Calculations on WMoS₄ (No. 187) (+3% biaxial (0001) strain at constant perpendicular cell length) with PBE+D3(BJ) yield a nearest-neighbor distance averaged over all atoms of 2.425 angstrom, a distance from tungsten to the closest atom in its first coordination shell of 2.428 angstrom and a longest W–X distance (X = first-shell neighbor) of 2.428 angstrom.

Calculations on PbSnSeTe (P4/mmm) (+1% uniaxial strain along [110]) with DFT (PBEsol) yield a V/N of 30.4 Å³ per atom.

Calculations on rock-salt magnesium oxide ((001)-plane biaxial strain: +1.6%) with DFT (PBEsol) yield a low-frequency dielectric constant of 11.0. When unstrained MgO (periclase, Fm-3m) is measured, the static permittivity is 9.8.

With DFT (PBE), we obtain for kieserite-type H₂CoSeO₅ ((001)-plane biaxial strain: -2%) a lattice constant a of 6.945 angstrom, a length of lattice vector b of 8.003 angstrom, a c of 7.756 angstrom, a volumetric mass density of 3.745 g/cm3, a nearest-neighbor distance averaged over all atoms of 1.495 angstrom and a distance from hydrogen to the closest atom in its first coordination shell of 1.003 angstrom.

With DFT (PBEsol), we obtain for AgCuAl (Imm2) (remark: doubtful: it includes the strain energy of another functional's geometry) a formation energy of -0.11 eV/atom.

With PW91, we obtain for a freestanding sheet of Mo₂SeS₃ (uniaxial ε = -0.8% along the shortest lattice translation) a m_e* of 0.58 m₀.

Calculations on ZnGe₂O₅ (No. 2) with DFT (r2SCAN) yield a harmonic mean of the directional hole effective masses of 2.666 m₀.

With DFT (LDA), we obtain for Mn2ZrTiO6 (R3) a volumetric mass density of 5.372 g/cm3, a nearest-neighbor distance averaged over all atoms of 1.968 angstrom, a lattice constant a of 5.133 angstrom, a c of 14.02 angstrom and an average Zr-site bond length (6 nearest neighbors) of 2.100 angstrom.

Calculations on In₃GaTe₃Se (No. 71) (+0.8% strain applied along the [100] axis) with DFT (r2SCAN) yield a longest Te–X distance (X = first-shell neighbor) of 3.139 angstrom and a mean lateral strain ε_lat of -0.153 %.

With DFT (r2SCAN), we obtain for Ti₂VWSi₈ (No. 21) ((001)-plane biaxial strain: -3%) a longest W–X distance (X = first-shell neighbor) of 2.699 angstrom and a lattice strain Δd/d_0 of the (001) planes of 1.118 %.

Calculations on Ba3SnTi2O9 (P4/mmm) with rigid-ion Morse (force field) yield a bulk modulus B of 159 GPa.

With HSE06@PBE, we obtain for InGaO₃ (No. 148) ((0001)-plane biaxial strain: +1%) a theoretical direct band gap of 3.069 eV. Experimentally, unstrained InGaO3 (β-Ga2O3 type, C2/m) has a band gap of 3.3 eV (approximate).

With optB88-vdW, we obtain for I-gold(I) bromide (+3% biaxial (001) strain at constant perpendicular cell length) a m_e* of 0.69 m₀.

Calculations on HfZr₂TiN₄ (No. 25) ((001)-plane biaxial strain: -1.5%) with MACE-MPA-0 (machine-learned potential) yield a V/N of 11.3 Å³ per atom.

Calculations on KBiHf₂O₆ (No. 123) with DFT (PBEsol) (remark: doubtful) yield a formation energy of -2.63 eV/atom.

Calculations on a sheet of VSn2S6 (+1% biaxial strain in its plane) with DFT (PBEsol) (remark: doubtful) yield a vacuum work function of 5.94 eV.

With PET-OMAD-S+D3(BJ) (machine-learned potential), we obtain for CdHgSSe (No. 156) a bulk modulus B of 60 GPa.

With DFT (PBE), we obtain for ZrHf3O8 (C222) a Voigt–Reuss–Hill shear modulus of 46.97 GPa, a Young's modulus (Voigt–Reuss–Hill average) of 129.7 GPa, a Hill-averaged Poisson ratio of 0.381, a longitudinal wave velocity of the polycrystalline aggregate of 5.775 km/s and a polycrystalline shear wave velocity of 2.532 km/s.

With DFT (PBEsol), we obtain for cubic CsPbF3 (Pm-3m) a formation energy of -2.50 eV/atom.

With r2SCAN+rVV10, we obtain for GaBN₂ (No. 39) (remark: doubtful) a harmonic mean of the directional hole effective masses of 1.182 m₀.

Calculations on ilmenite-type calcium stannate (at p = 3 GPa) with PBE+D3(BJ) yield a theoretical direct band gap of 3.158 eV.

With DFT (PBEsol), we obtain for hafnium nitride (No. 194) ((0001)-plane biaxial strain: +3%) a lattice strain Δd/d_0 of the (0001) planes of -1.273 %.

Calculations on VW₃Ge₂Si₆ (No. 8) with WC yield a density of states within about 0.4 eV of the Fermi energy of 0.263 states/eV per atom.

Calculations on TiVO₄ (No. 65) (in the unit cell of TiNbO₄) with PBE+rVV10L yield a magnetic moment per atom of 0.17 Bohr magnetons per atom.